First-principles data

| Formula | Case | Theory | Shortest distance from the molecule's N to the surface's Cu [Å] | Shortest distance from the molecule's Hf to the surface's Cu [Å] | Height of the precursor's Hf above the undisturbed layer's top heavy atom [Å] | Net Bader charge of the adsorbed molecule [e] |
|---|---|---|---|---|---|---|
| pristine Cu(111) | tetrakis(dimethylamido)hafnium adsorbed on a full inhibitor layer of 1,3-diisopropylimidazol-2-ylidene (bound by IiPr → IiPr*; 1.3 per nm²), less one molecule per cell,, supercell area of 1.48 nm² | r2SCAN+rVV10 | 2.06 | 2.84 | -1.9 | 0.02 |